Calculations on TiF on Si-terminated C54 TiSi2(111) with 8.8 preadsorbed Si atoms per nm² (1.36 nm² cell) with rev-vdW-DF2 yield a minimum bond length from adsorbed-species titanium to surface silicon of 2.49 Å, a d_min(Ti_ads-Ti_surf) of 3.24 Å and a d_Ti–F of the adsorbed species of 1.78 Å.

With rev-vdW-DF2, we obtain for TiCp adsorbed on Si-terminated TiSi(210) (axes b < c < a) a minimum bond length from adsorbed-species titanium to surface silicon of 2.43 Å, a d_min(Ti_ads-Ti_surf) of 2.94 Å, a longest Ti-C bond length in the adsorbate of 2.38 Å and a longest C–C bond in the adsorbed species of 1.44 Å.